| Crystal | Symmetry | Case | Theory | Remark | on-site magnetic moment of W in the +2 charge state, integrated over the PAW sphere [Bohr magnetons] | on-site magnetic moment of W in the -1 charge state, integrated over the PAW sphere [Bohr magnetons] | on-site magnetic moment of W in the -2 charge state, integrated over the PAW sphere [Bohr magnetons] |
|---|---|---|---|---|---|---|---|
| PbZrO3 | Pbam | W on Pb's site, on the 4h site with 8 O neighbours at a mean 2.73 Å | r²SCAN | the spin is unsure; this charge state isn't settled | 1.62 | 2.13 | 1.51 |